formula & symmetry & system & theory & remark & result \\
\hline
LaAg3Sb2 & P-3m1 & +2.25% shear strain between [1-100] and [11-20] & SOGGA & - & strain energy 1.547 meV atom⁻¹; shear stress component 1.021 GPa \\
SrAg$_4$Zn & P$\bar{6}$m2 & (0001) plane strained biaxially by +2% & LDA & - & strain energy 5.731 meV atom⁻¹; avg. in-plane stress (+ = tension) 2.308 GPa \\
Pb$_5$S$_2$SeTe$_2$ & I4mm & (110) plane strained biaxially by +2.4% & MACE-MPA-0 (machine-learned potential) & - & strain energy 7.976 meV atom⁻¹; avg. in-plane stress (+ = tension) 1.551 GPa \\
KAlTe$_2$ & P4$_2$/m & (001) plane strained biaxially by +1.5% & MACE-MPA-0+D3(BJ) (machine-learned potential) & - & strain energy 1.077 meV atom⁻¹; avg. in-plane stress (+ = tension) 0.251 GPa \\
LiNbPt$_2$ & P4/mmm & (001) plane strained biaxially by +2% & SevenNet-0 (machine-learned potential) & - & strain energy 6.691 meV atom⁻¹; avg. in-plane stress (+ = tension) 3.328 GPa \\
A15 trimolybdenum silicide & Pm$\bar{3}$n & -4.5% axial strain along [001] at fixed cross-section & r²SCAN & - & strain energy 53.94 meV atom⁻¹; uniaxial stress (+ tensile, − compressive) -27.69 GPa \\
Pt$_9$AuSn$_2$ & P4/mmm & (001) plane strained biaxially by +1% & GGA-PBEsol & doubtful & strain energy 1.514 meV atom⁻¹ \\
Ta$_3$Ru$_3$Pd$_2$ & Pmmm & (100) plane strained biaxially by -2.25% & PET-OMat-S (machine-learned potential) & - & strain energy 18.40 meV atom⁻¹; avg. in-plane stress (+ = tension) -8.543 GPa \\
Cu$_5$Zn$_2$Ga & I4/mmm & ε_[110] = +3.6%, uniaxial & MACE-MPA-0 (machine-learned potential) & - & strain energy 2.823 meV atom⁻¹; uniaxial stress (+ tensile, − compressive) 1.658 GPa \\
Ba$_2$LaCoO$_6$ & Fm$\bar{3}$m & (001) plane strained biaxially by -1% & PET-OMat-S (machine-learned potential) & - & strain energy 2.180 meV atom⁻¹; avg. in-plane stress (+ = tension) -2.421 GPa \\
V5Te4 & I4/m & +0.75% shear strain between [001] and [110] & PET-OMat-S (machine-learned potential) & - & strain energy 0.144 meV atom⁻¹; shear stress component 0.307 GPa \\
CsCuAs & C2/m & -1.5% biaxial strain parallel to (100), zero out-of-plane strain & HSE12s & doubtful: the k-mesh, or the interpolation on it, may be too coarse & strain energy 3.369 meV atom⁻¹; avg. in-plane stress (+ = tension) -1.114 GPa \\
rock salt lead telluride & - & under +2.4% shear between [110] and [001] & LDA & - & strain energy 0.927 meV atom⁻¹; shear stress component 0.384 GPa \\
Pb$_3$CdS$_2$Se$_2$ & R3m & -2.25% biaxial strain parallel to (11$\bar{2}$0), zero out-of-plane strain & PET-OMAD-S (machine-learned potential) & - & strain energy 10.56 meV atom⁻¹; avg. in-plane stress (+ = tension) -3.137 GPa \\
Pd2BiTe & P-6m2 & +2.4% uniaxial strain along [1-100], other dimensions held & MACE-MPA-0 (machine-learned potential) & - & strain energy 4.342 meV atom⁻¹; uniaxial stress (+ tensile, − compressive) 2.508 GPa \\
Pb$_6$STe$_5$ & C2/m & (010) plane strained biaxially by -2% & PET-OMat-S (machine-learned potential) & - & strain energy 5.847 meV atom⁻¹; avg. in-plane stress (+ = tension) -1.442 GPa \\
C$_3$H$_3$BrN$_2$O$_3$ & P2$_1$/m & +1% biaxial strain parallel to (001), zero out-of-plane strain & rVV10 & - & strain energy 0.177 meV atom⁻¹; avg. in-plane stress (+ = tension) 0.228 GPa \\
FePd2Se2 & Ibam & -2.4% uniaxial strain along [010] & PET-OMat-S (machine-learned potential) & - & strain energy 3.338 meV atom⁻¹; uniaxial stress (+ tensile, − compressive) -2.691 GPa \\
Hf$_3$Zr$_3$PtSb$_2$ & P$\bar{6}$2m & (0001) plane strained biaxially by +2% & HSE & doubtful & strain energy 13.14 meV atom⁻¹ \\
Si$_3$Ge$_5$ & R3m & +3% biaxial strain parallel to (0001), zero out-of-plane strain & MACE-MPA-0 (machine-learned potential) & - & strain energy 22.19 meV atom⁻¹; avg. in-plane stress (+ = tension) 4.946 GPa \\
MnAl & P4/mmm & +3% uniaxial strain along [110], other dimensions held & PET-OMat-S (machine-learned potential) & - & strain energy 8.166 meV atom⁻¹; uniaxial stress (+ tensile, − compressive) 6.561 GPa \\
MgZnO$_2$ & Cm & (001) plane strained biaxially by -0.8% & rigid-ion Morse (force field) & - & strain energy 0.746 meV atom⁻¹; avg. in-plane stress (+ = tension) -1.262 GPa \\
Ca$_2$Ir$_3$As$_4$ & P4mm & ε_[001] = -0.75%, uniaxial & TM & - & strain energy 0.362 meV atom⁻¹; uniaxial stress (+ tensile, − compressive) -0.783 GPa \\
Ti2InN & P63/mmc & +1.6% biaxial strain in the (10-10) plane, other dimensions held & PET-MAD-S 1.6 (machine-learned potential) & - & strain energy 6.718 meV atom⁻¹; avg. in-plane stress (+ = tension) 4.570 GPa \\
LaY$_3$Hf$_4$O$_{14}$ & R$\bar{3}$m & (0001) plane strained biaxially by -1.5% & HSE & doubtful: two programs disagree under PBEsol & strain energy 7.226 meV atom⁻¹ \\
Ni$_7$PtSn$_8$ & P$\bar{3}$m1 & ε_[1$\bar{1}$00] = -1.5%, uniaxial & CHGNet 0.3.0 (machine-learned potential) & - & strain energy 0.222 meV atom⁻¹; uniaxial stress (+ tensile, − compressive) -0.274 GPa \\
Mo$_5$Ge$_3$ & I4/mcm & +1.5% axial strain along [001] at fixed cross-section & PET-OMAD-S (machine-learned potential) & - & strain energy 3.626 meV atom⁻¹; uniaxial stress (+ tensile, − compressive) 5.120 GPa \\
CsCrTe$_2$ & R3m & (0001) plane strained biaxially by +0.5% & MACE-MPA-0 (machine-learned potential) & - & strain energy 0.344 meV atom⁻¹; avg. in-plane stress (+ = tension) 0.322 GPa \\
Pb$_2$CdSn$_3$S$_6$ & C2/m & ε_[100] = -1%, uniaxial & GGA-PBEsol & - & strain energy 0.740 meV atom⁻¹; uniaxial stress (+ tensile, − compressive) -0.938 GPa \\
BiTiF6 & R-3 & -0.75% uniaxial strain along [0001] & PET-OMat-S (machine-learned potential) & doubtful: it relaxed to a cell whose proportions differ from the given one's by over 8% & strain energy 0.123 meV atom⁻¹; uniaxial stress (+ tensile, − compressive) -0.240 GPa \\
2H-silver aluminate & - & (11$\bar{2}$0) plane strained biaxially by -1.2% & PET-OMAD-S (machine-learned potential) & - & strain energy 4.294 meV atom⁻¹; avg. in-plane stress (+ = tension) -5.331 GPa \\
Ba$_3$Ti$_2$O$_7$ & Imm2 & -3% biaxial strain parallel to (010), zero out-of-plane strain & PET-MAD-S 1.6+D3(BJ) (machine-learned potential) & - & strain energy 23.97 meV atom⁻¹; avg. in-plane stress (+ = tension) -10.47 GPa \\